DFT results

orthorhombic Y-Fe-Co compound Y₂FeCo₂ (Immm); r2SCAN; Co quadrupolar coupling constant C_Q (absolute value) 47.3 MHz; highest zero-field quadrupole resonance frequency of the Co nuclei 10.1 MHz
K2Na2NpO4 (C2/m); r²SCAN+U; Na quadrupolar coupling constant C_Q (absolute value) 4.26 MHz; highest zero-field quadrupole resonance frequency of the Na nuclei 2.42 MHz
orthorhombic ErPd₂Ge (erbium palladium germanide) (Pnma); r2SCAN; Ge quadrupolar coupling constant C_Q (absolute value) 25.2 MHz; highest zero-field quadrupole resonance frequency of the Ge nuclei 4.08 MHz
monoclinic C₂H₆CsNO₄S₂ (P2₁/c); r²SCAN+rVV10; N quadrupolar coupling constant C_Q (absolute value) 4.15 MHz; highest zero-field quadrupole resonance frequency of the N nuclei 3.79 MHz
monoclinic Y-Co-Cu compound Y₂CoCu (P2₁/m); r2SCAN; Cu quadrupolar coupling constant C_Q (absolute value) 15.2 MHz; highest zero-field quadrupole resonance frequency of the Cu nuclei 7.59 MHz
hexagonal Ba₃CrN₃ (barium chromium nitride) (P6₃/m); r2SCAN; Cr quadrupolar coupling constant C_Q (absolute value) 46.6 MHz; highest zero-field quadrupole resonance frequency of the Cr nuclei 23.3 MHz; V_zz(N) 3.90 ×10²¹ V/m²; EFG asymmetry parameter η at the N site 0.42; N quadrupolar coupling constant C_Q (absolute value) 1.93 MHz; highest zero-field quadrupole resonance frequency of the N nuclei 1.65 MHz
SbAsP2 (Cm); r²SCAN+rVV10; As quadrupolar coupling constant C_Q (absolute value) 112 MHz; highest zero-field quadrupole resonance frequency of the As nuclei 56.9 MHz
monoclinic RbLaSnS₄ (rubidium lanthanum tin sulfide) (P2₁/m); r²SCAN+rVV10; La quadrupolar coupling constant C_Q (absolute value) 51.9 MHz; highest zero-field quadrupole resonance frequency of the La nuclei 10.0 MHz; V_zz(Sn) -5.97 ×10²¹ V/m²; EFG asymmetry parameter η at the Sn site 0.47
trigonal MnIrBr₆ (manganese iridium bromide) (P3̄1m); r²SCAN+U+rVV10; Br quadrupolar coupling constant C_Q (absolute value) 282 MHz; highest zero-field quadrupole resonance frequency of the Br nuclei 156 MHz
trigonal Na₂HfP₂O₈ (P3̄); r2SCAN; Hf quadrupolar coupling constant C_Q (absolute value) 430 MHz; highest zero-field quadrupole resonance frequency of the Hf nuclei 92.2 MHz; V_zz(P) -3.25 ×10²¹ V/m²; EFG asymmetry parameter η at the P site 0.00
trigonal MgGaAlF₆ (magnesium gallium aluminum fluoride) (P312); r2SCAN; Ga quadrupolar coupling constant C_Q (absolute value) 5.17 MHz; highest zero-field quadrupole resonance frequency of the Ga nuclei 2.58 MHz; V_zz(Al) 0.24 ×10²¹ V/m²; EFG asymmetry parameter η at the Al site 0.00; Al quadrupolar coupling constant C_Q (absolute value) 0.851 MHz; highest zero-field quadrupole resonance frequency of the Al nuclei 0.255 MHz
tetragonal BaCo₄B₄ (barium cobalt boride) (P4₂/n); r2SCAN; Co quadrupolar coupling constant C_Q (absolute value) 19.2 MHz; highest zero-field quadrupole resonance frequency of the Co nuclei 3.86 MHz; V_zz(B) 1.27 ×10²¹ V/m²; EFG asymmetry parameter η at the B site 0.57; B quadrupolar coupling constant C_Q (absolute value) 1.25 MHz; highest zero-field quadrupole resonance frequency of the B nuclei 0.655 MHz